Calculated properties

DFT-LDA gives orthorhombic GeKRhS₄ (Imma, orthorhombic) a calculated band gap E_g of 0.28 eV.
HSE06+D3(BJ) predicts that orthorhombic AtI₃N₄Zr₄ (Fmm2, orthorhombic) has a calculated band gap E_g of 2.01 eV.
HSEsol predicts that trigonal C₅Si₆Sn (P3m1, trigonal) (pressure: 1.5 GPa) has a calculated band gap E_g of 0.00 eV.
PBEsol+DMFT predicts that tetragonal Al₃Fe₄Mn (P4/mmm, tetragonal) (under uniaxial strain of +2% in the [001] direction) has a calculated band gap E_g of 0.00 eV.
HSE06 hybrid DFT gives Cs2PdHgBr6 (I4/mmm) (-3% uniaxial strain along [100]) a calculated band gap E_g of 2.50 eV.
rev-vdW-DF2 predicts that hexagonal vanadium ditelluride (P6₃mc, hexagonal) (pressure: 0.5 GPa) has a calculated band gap E_g of 0.00 eV.
PBE0 gives orthorhombic Al₂Fe (Fddd, orthorhombic) a calculated band gap E_g of 1.39 eV.
HSE06 hybrid DFT predicts that orthorhombic InO₃Sb (Pnma, orthorhombic) has a calculated band gap E_g of 2.87 eV.
HSE06 hybrid DFT predicts that tetragonal Ca₂N₂Ni (I4/mmm, tetragonal) ([001], [110] shear strain component = +2.4%) has a calculated band gap E_g of 2.47 eV.
LAK predicts that monoclinic Au₄Ti (C2/m, monoclinic) has a calculated band gap E_g of 0.00 eV.
DFT (PBEsol) predicts that rhombohedral C₂HfMo₂ (R3̄m, rhombohedral) has a calculated band gap E_g of 0.00 eV.
HSE06 hybrid DFT predicts that tetragonal BiN₂U₂ (I4/mmm, tetragonal) has a calculated band gap E_g of 0.00 eV.
r2SCAN meta-GGA predicts that tetragonal ordered AlP₀.₂As₀.₄Sb₀.₄ (I4̄m2, tetragonal) has a calculated band gap E_g of 1.22 eV.
HSEsol predicts that trigonal ordered Hg₀.₂₅Mg₀.₇₅S₀.₇₅Te₀.₂₅ (P3m1, trigonal) has a calculated band gap E_g of 0.84 eV.
revTPSS gives cubic Cr₂NbW (Fm3̄m, cubic) a calculated band gap E_g of 0.00 eV.
PBE0 gives triclinic ordered Mg₀.₁Zn₀.₃Cd₀.₆S₀.₂Te₀.₈ (P1, triclinic) a calculated band gap E_g of 2.16 eV.
r2SCAN+D3(BJ) predicts that monoclinic C₇H₆As₂ (P2₁, monoclinic) has a calculated band gap E_g of 1.84 eV.
r2SCAN+D3(BJ) gives tetragonal LiO₂Y (P4/nmm, tetragonal) (in the LiBiO₂ lattice) a calculated band gap E_g of 2.20 eV.
HSE06 hybrid DFT predicts that monoclinic Br₂Cs₂F₄Hf (C2/m, monoclinic) has a calculated band gap E_g of 6.31 eV.
RS-DDH predicts that rhombohedral AuCa₂ClO₂ (R3̄m, rhombohedral) (+2% (0001) biaxial strain) (remark: doubtful: the k-points may have missed a band edge, or a crossing of bands) has a calculated band gap E_g of 4.90 eV.
PBEsol+SOC predicts that RbLiRhF6 (P312) has a calculated band gap E_g of 0.17 eV.
PBEsol+DMFT gives CoNi4Al5 (P3m1) (-3.6% biaxial strain in the (0001) plane) a calculated band gap E_g of 0.00 eV.
HISS predicts that AuAl (P21/m) (+1.5% uniaxial strain along [001], other dimensions held) has a calculated band gap E_g of 0.00 eV. In the lab, unstrained AuAl (monoclinic B31, P21/m) shows a band gap of 0 eV (metallic, no gap).
r2SCAN meta-GGA gives monoclinic ordered In₀.₂₅Al₀.₇₅N (Pm, monoclinic) (+1% (001) biaxial strain) a calculated band gap E_g of 2.58 eV.
DFT-LDA gives tetragonal Al₂CrNiRh₄ (P4/mmm, tetragonal) a calculated band gap E_g of 0.00 eV.
DD-PBE0 predicts that C7H5Bi (Pc) has a calculated band gap E_g of 2.60 eV.
HSE06 hybrid DFT predicts that monoclinic HfPt₂S₆ (C2/m, monoclinic) has a calculated band gap E_g of 1.78 eV.
B3PW91 predicts that monoclinic Cd₂SSe₃Sn (Cm, monoclinic) has a calculated band gap E_g of 2.43 eV.
DFT-LDA predicts that HgZnSe2 (Cm) (-1.5% uniaxial strain along [11-20]) has a calculated band gap E_g of 0.00 eV.
evGW0@PBEsol predicts that monoclinic Pb₅Se₆Zn (C2/m, monoclinic) (+3% [001] uniaxial strain, lateral dimensions fixed) has a calculated band gap E_g of 0.84 eV.
HSE06+D3 predicts that monoclinic Bi₆S₂Se₄Te₃ (Cm, monoclinic) has a calculated band gap E_g of 1.55 eV.
SCAN0 predicts that FrMnSb (P4/nmm) has a calculated band gap E_g of 2.02 eV.